Calculated properties

When an O dangling bond (backed by one Si) with added H near the interface of SiO2 on Si(001) (model 4) (distance from interface 1 into the amorphous SiO2: 7.4 Å) is calculated with HSE06 (remark: one site in one model; a lower structure may be missing; this method missed its lab check), the binding energy (positive if bound) relative to interstitial H 4.5 Å into the amorphous SiO2 (Fermi level at the VBM of Si) is 3.67 eV, the binding energy (positive if bound) relative to interstitial H 4.5 Å into the amorphous SiO2 (Fermi level at mid-gap of Si) is 3.68 eV and the binding energy (positive if bound) relative to interstitial H 4.5 Å into the amorphous SiO2 (Fermi level at the CBM of Si) is 3.68 eV.